Computed values

Compound  Space group  Method  Result
Nd-Sc-Bi compound Nd3ScBi5  #193  r2SCAN+rVV10  intraband plasma frequency maximised over crystal directions 5.55 eV; plasma frequency anisotropy (ωp,max − ωp,min) 3.47 eV
sodium calcium niobium oxide Na3CaNb4O12  #6  r2SCAN+rVV10  intraband plasma frequency maximised over crystal directions 2.90 eV
yttrium ruthenium boride YRu3B2  #191  r2SCAN+rVV10  intraband plasma frequency maximised over crystal directions 5.43 eV; plasma frequency anisotropy (ωp,max − ωp,min) 1.50 eV
ordered Mg0.5Cd0.5In  #139  r2SCAN+rVV10  intraband plasma frequency maximised over crystal directions 9.62 eV
SbTe2  P-3m1  r2SCAN+D4  intraband plasma frequency maximised over crystal directions 4.57 eV; resistivity–MFP product 16.0 10⁻¹⁶ Ω m²; resistivity–mean free path product along the most favorable axis 15.1 10⁻¹⁶ Ω m²; ρλ figure of merit along the least favorable axis 16.5 10⁻¹⁶ Ω m²
F4 Nb3 O5  #12  r2SCAN+rVV10  intraband plasma frequency maximised over crystal directions 3.35 eV
lithium iridium fluoride Li5Ir4F  #10  r2SCAN+rVV10  intraband plasma frequency maximised over crystal directions 5.42 eV; plasma frequency anisotropy (ωp,max − ωp,min) 5.13 eV
cesium strontium arsenide CsSr2As  #166  r2SCAN+rVV10  intraband plasma frequency maximised over crystal directions 2.33 eV
Nb5O8F7  C2/m  r2SCAN+rVV10  intraband plasma frequency maximised over crystal directions 3.30 eV
LaTe2S  Cmcm  r2SCAN+rVV10  intraband plasma frequency maximised over crystal directions 4.58 eV; plasma frequency anisotropy (ωp,max − ωp,min) 4.04 eV